Calculated properties

InGaZnO₄ in a low-density amorphous state at 4.75 g/cm³, In atom (bonded to 5 O; to 6 O without the defect; 2.64 Å from the defect) at an O vacancy (charge 0; the missing O was bonded to 2 In, 1 Ga and 1 Zn; nearest metals Ga at 2.0 Å, Zn at 2.5 Å, In at 2.6 Å, In at 2.9 Å and Zn at 3.3 Å); LAK on r²SCAN geometries (remark: such values missed their lab check, which had only other elements; a learned potential made the glass); QCC C_Q for In-115: 264 MHz
amorphous indium-zinc oxide (1:2 In:Zn), In atom (bonded to 5 O; 3.75 Å from the defect) at interstitial H (charge -1; as a hydroxyl; nearest metals Zn at 2.3 Å, Zn at 2.6 Å, Zn at 2.6 Å, Zn at 2.6 Å and Zn at 2.7 Å); LAK on r²SCAN geometries (remark: such values missed their lab check, which had only other elements; a learned potential made the glass; it may ionize in a larger cell; metals trap two of the electrons, and in HSE06 such forms are almost never as stable as charge +1); QCC C_Q for In-115: -213 MHz